Computed values

## bare Cu(111) surface, dicarbonyl(cyclopentadienyl)(ethyl)ruthenium adsorbed, lateral cell area: 0.88 nm²
r2SCAN+rVV10 results
closest approach of the molecule's H to any surface Cu atom: 2.03 Å
total Bader charge of the adsorbed molecule: -0.05 e